1. alpha-calcium fluoride, (111) face: r2SCAN+rVV10 surface energy 0.60 J/m2 [expt.: surface energy 0.45 J/m² (single crystal, (111) face, low temperature, cleavage)]
2. Cu2MgSnSe4 (I-4), (123) surface: r²SCAN (remark: may be polar) surface energy 0.49 J/m2
3. CuAsTe (Pnma), (312) face: r2SCAN+rVV10 surface energy 0.54 J/m2
4. Pb$_{2}$B$_{2}$O$_{5}$ (P1), (101) face: r²SCAN surface energy 0.60 J/m2
5. beta-silver gallium oxide, (320) face: r²SCAN (remark: may be polar) surface energy 1.02 J/m2
6. kappa-alumina, (011) face: r²SCAN (remark: may be polar) surface energy 1.56 J/m2 [expt.: Al2O3 (phase not stated): mean surface energy 0.905 J/m² (polycrystal)]
7. NbVCr (Imma), (101) face: r²SCAN surface energy 2.90 J/m2
8. Mn$_{3}$Ir (P6$_{3}$/mmc), (10-13) face: r²SCAN surface energy 1.93 J/m2
9. Fe3Co4Ge (R-3m), (0001) surface: r²SCAN surface energy 2.15 J/m2
10. Al$_{6}$Ge$_{5}$ (R-3c), (01-12) face: r²SCAN surface energy 0.71 J/m2
11. SrNi$_{2}$Ge (P6$_{3}$/mmc), (0001) face, non-spin-polarized: r²SCAN surface energy 1.04 J/m2
12. LiSc$_{4}$Ge$_{4}$ (Pnma), (100) face: r²SCAN surface energy 1.17 J/m2
13. calcium tungstate (CaWO$_{4}$) (I4$_{1}$/a), (114) face: r²SCAN surface energy 0.68 J/m2
14. La2Pd2Al (C2/c), (110) surface: r²SCAN surface energy 1.04 J/m2
15. Al$_{2}$Hf$_{5}$N$_{3}$ (R-3m), (01-18) face: r²SCAN surface energy 1.93 J/m2
16. Ga$_{6}$SnTe$_{10}$ (C2), (100) face: r2SCAN+rVV10 surface energy 0.58 J/m2
17. Ra$_{3}$ZnO$_{4}$ (R-3c), (01-15) face: r²SCAN (remark: perhaps lowered by a distortion) surface energy 0.66 J/m2
18. Pd$_{6}$Ag$_{2}$P (Fm-3m), (211) face: r²SCAN (remark: perhaps lowered by a distortion) surface energy 1.35 J/m2
19. Y$_{3}$InSe$_{6}$ (R3), (0001) face: r²SCAN surface energy 0.21 J/m2
20. CaAgGa$_{6}$ (P4/mmm), (201) face: r²SCAN surface energy 0.78 J/m2
21. Hf6NiSb2 (P-62m), (21-30) surface, no spin: r²SCAN surface energy 1.83 J/m2
22. Sc$_{3}$MgIn (Cmcm), (151) face: r²SCAN surface energy 1.19 J/m2
23. SnGe$_{2}$O$_{6}$ (C2/c), (100) face: r2SCAN+rVV10 surface energy 1.03 J/m2
24. Ta$_{2}$NbAu$_{2}$ (I4/mmm), (001) face: r²SCAN surface energy 1.73 J/m2